We ran SCAN0 on YInSe₃ (space group R3m, No. 160) and found that its theoretical bandgap is 2.44 eV.
When MoGeO₂ (space group C2/m, No. 12) (constrained to the MoSnO₂ lattice) is calculated with DFT-HSE06, the theoretical bandgap is 0.00 eV.
When Ba2PbSnSe3S (space group Pm) (-1% uniaxial strain along [001]) is calculated with DD-r²SCANH, the theoretical bandgap is 2.15 eV.
When Ca₄Pd₄ZnHg (space group C2/m, No. 12) is calculated with DFT-PBEsol, the theoretical bandgap is 0.00 eV.
We ran DFT-HSE06 on CsSrBr₃ (space group Pnma, No. 62) and found that its theoretical bandgap is 5.50 eV.
When CN₆O (space group Pnma, No. 62) is calculated with B3LYP, the theoretical bandgap is 5.31 eV.
We ran LC-ωPBE on BaSrMgAs₂ (space group Cmc2₁, No. 36) and found that its theoretical bandgap is 6.09 eV.
When SrRhNi (space group Imma, No. 74) is calculated with DFT-HSE06, the theoretical bandgap is 0.00 eV.
When In₆PN₄Sb (space group P3m1, No. 156) is calculated with DFT-r2SCAN, the theoretical bandgap is 0.00 eV.
We ran DFT-r2SCAN on CoTi (space group P4/mmm, No. 123) (constrained to the CoMn lattice) and found that its theoretical bandgap is 0.00 eV. Experiment gives unstrained CoTi (Pm-3m) a band gap of 0 eV (a metal, no gap).
We ran DFT-HSE06 on InGa₆P₅As₂ (space group R3m, No. 160) (uniaxial strain ε = -1.5% along [112̄0]) and found that its theoretical bandgap is 1.23 eV.
When Rb₃Sc₂AlSb₃H₃ (space group R3, No. 146) is calculated with r²SCAN0, the theoretical bandgap is 3.13 eV.
When CaRu2P2 (space group I4/mmm) is calculated with DFT-HSE06, the theoretical bandgap is 0.00 eV.
When Hf₂TiSSe₅ (space group Cm, No. 8) (at a pressure of 6 GPa) is calculated with r²SCAN+D3(BJ), the theoretical bandgap is 0.00 eV.
When Ti₂VC (space group P6₃/mmc, No. 194) is calculated with SCAN+rVV10, the theoretical bandgap is 0.00 eV.
When MgCuPdAu (space group Pmmm, No. 47) is calculated with DFT-HSE06, the theoretical bandgap is 0.00 eV.